Task: estimate the r2SCAN meta-GGA result for ZnPtNi₄ [Cmmm].
Answer: Ni–Ni nearest-neighbor distance 2.44 Å and Pt–Zn nearest-neighbor distance 2.55 Å

Q: What does r2SCAN meta-GGA give for Pr2GeO4(CN2) [P-1]?
A: The C–N nearest-neighbor distance is 1.22 Å, the Ge–O nearest-neighbor distance is 1.71 Å and the Pr–O nearest-neighbor distance is 2.33 Å.

Q: What does r2SCAN meta-GGA give for IrScRa₂O₆ [Fm3̄m]?
A: The Ir–O nearest-neighbor distance is 1.99 Å, the Sc–O nearest-neighbor distance is 2.13 Å and the Ra–O nearest-neighbor distance is 2.92 Å.

Q: What does r2SCAN+rVV10 give for TiBa₂Se₄ [I4/mmm]?
A: The Ti–Se nearest-neighbor distance is 2.48 Å and the Ba–Se nearest-neighbor distance is 3.21 Å.

Task: estimate the r2SCAN meta-GGA result for Co₆MgGe₆ [P6/mmm].
Answer: Co–Ge nearest-neighbor distance 2.39 Å, Ge–Ge nearest-neighbor distance 2.48 Å and Mg–Ge nearest-neighbor distance 2.57 Å

Task: estimate the r2SCAN+rVV10 result for Rb2Cu2ThTe4 [C2/m].
Answer: Cu–Te nearest-neighbor distance 2.63 Å, Th–Te nearest-neighbor distance 3.11 Å and Rb–Te nearest-neighbor distance 3.58 Å

Task: estimate the r2SCAN+rVV10 result for AlYSrSe₄ [P2₁/m].
Answer: Al–Se nearest-neighbor distance 2.33 Å, Y–Se nearest-neighbor distance 2.86 Å and Sr–Se nearest-neighbor distance 2.99 Å

Q: What does r2SCAN meta-GGA give for Ga₃Pd₃Sc [R3̄]?
A: The Pd–Ga nearest-neighbor distance is 2.53 Å and the Sc–Pd nearest-neighbor distance is 2.77 Å.

Task: estimate the r2SCAN meta-GGA result for IrRhSrP₂ [I4̄m2].
Answer: Ir–P nearest-neighbor distance 2.35 Å, Rh–P nearest-neighbor distance 2.35 Å and Sr–P nearest-neighbor distance 3.26 Å

Task: estimate the r2SCAN+rVV10 result for CoBaSb₂ [Cmcm].
Answer: Co–Sb nearest-neighbor distance 2.49 Å and Ba–Sb nearest-neighbor distance 3.54 Å

Q: What does r2SCAN meta-GGA give for BiGa₆In₁₂ [P1̄]?
A: The Ga–Ga nearest-neighbor distance is 2.57 Å, the In–Ga nearest-neighbor distance is 2.79 Å and the In–Bi nearest-neighbor distance is 3.14 Å.

Task: estimate the r2SCAN meta-GGA result for La₄As₃O₄ [Amm2].
Answer: La–O nearest-neighbor distance 2.36 Å and As–As nearest-neighbor distance 2.39 Å

Q: What does r2SCAN meta-GGA give for Sn₄Sc₃Ca₂ [P2₁/c]?
A: The Sc–Sn nearest-neighbor distance is 2.94 Å and the Ca–Sn nearest-neighbor distance is 3.18 Å.

Task: estimate the r2SCAN meta-GGA result for Ru₂YLaSi₂ [P4mm].
Answer: Ru–Si nearest-neighbor distance 2.42 Å, Y–Ru nearest-neighbor distance 2.93 Å and La–Ru nearest-neighbor distance 3.12 Å

Q: What does r2SCAN meta-GGA give for La6Mg2Ag [C2/m]?
A: The Mg–Ag nearest-neighbor distance is 2.79 Å, the La–Ag nearest-neighbor distance is 3.35 Å and the La–Mg nearest-neighbor distance is 3.46 Å.

Q: What does r2SCAN meta-GGA give for SnGaNb₆ [Pm3̄]?
A: The Nb–Nb nearest-neighbor distance is 2.55 Å, the Nb–Ga nearest-neighbor distance is 2.91 Å and the Nb–Sn nearest-neighbor distance is 2.94 Å.

Task: estimate the r2SCAN+rVV10 result for NpTl₂Cs₃Br₉ [P3̄m1].
Answer: Np–Br nearest-neighbor distance 2.76 Å, Tl–Br nearest-neighbor distance 3.01 Å and Cs–Br nearest-neighbor distance 3.73 Å

Q: What does r2SCAN meta-GGA give for Sn₂AlPt₂RhY₃ [Amm2]?
A: The Rh–Al nearest-neighbor distance is 2.61 Å, the Rh–Sn nearest-neighbor distance is 2.74 Å, the Pt–Al nearest-neighbor distance is 2.77 Å and the Y–Pt nearest-neighbor distance is 2.91 Å.

Q: What does r2SCAN meta-GGA give for Ta4Pt5Zn [P4/mmm]?
A: The Pt–Zn nearest-neighbor distance is 2.70 Å, the Ta–Pt nearest-neighbor distance is 2.81 Å, the Pt–Pt nearest-neighbor distance is 2.82 Å and the Ta–Ta nearest-neighbor distance is 2.82 Å.

Q: What does r2SCAN+rVV10 give for TaTi₂Te₆ [C2/m]?
A: The Ti–Te nearest-neighbor distance is 2.76 Å and the Ta–Te nearest-neighbor distance is 2.78 Å.

Task: estimate the r2SCAN meta-GGA result for MoHf [Imma].
Answer: Mo–Mo nearest-neighbor distance 2.60 Å and Hf–Mo nearest-neighbor distance 2.89 Å

Task: estimate the r2SCAN meta-GGA result for Al₈Mg₃Sr [P3m1].
Answer: Al–Al nearest-neighbor distance 2.68 Å, Mg–Al nearest-neighbor distance 3.12 Å and Sr–Al nearest-neighbor distance 3.23 Å

Q: What does r2SCAN meta-GGA give for GaIn₃Ag [Cmce]?
A: The Ga–Ga nearest-neighbor distance is 2.55 Å, the Ag–Ag nearest-neighbor distance is 2.86 Å, the In–Ga nearest-neighbor distance is 2.86 Å and the Ag–In nearest-neighbor distance is 2.95 Å.

Task: estimate the r2SCAN meta-GGA result for In₂IrLi [Fm3̄m].
Answer: Ir–In nearest-neighbor distance 2.81 Å and Li–In nearest-neighbor distance 2.81 Å